1. aqueous-phase scission of the gallium–arsenic bond in Ga(OH)₂(H₂O)-AsH₂ (a molecular model for GaAs) by the HF₂⁻ ion, plus 3 explicit H2O, etchant conc. 1 M, route beginning with attachment of the incoming group to the metal: r2SCAN-D4/SMD//B3LYP-D4 (remark: this method missed its lab check; includes the metal's uptake of water; the metal may hold too few waters) second-intermediate free energy referenced to the free reactants (bond not yet broken, entering group other than water bonded to the metal, 25 °C) 4.6 kJ/mol
2. combined attack of HF(aq) and H₃O⁺(aq) that cleaves the Si–N bond in silicon nitride modeled as the cluster Si(NHSiH₃)₂F-NHSiH₃, with 3 extra water molecules treated explicitly, 1 mol L⁻¹ preassembled etchant, via an associative pathway: DLPNO-CCSD(T)/CBS//B3LYP-D4 plus ωB97M-V/SMD solvation (remark: this method missed its lab check) Gibbs energy ΔG of the 2nd intermediate (addition complex) relative to the infinitely separated reactants at 25 °C -28.6 kJ/mol